compound	case	functional	remark	energy cost of removal at the easiest site found, with any ligands abstracted from the surface [eV]
Si(110):H (one H per top Si atom) after 7.2 nm⁻² of the H is displaced by F	removal of one surface atom as SiF4(g), A = 1.25 nm² per surface cell	RPBE//r2SCAN+rVV10	not checked against measurements; an upper bound	2.05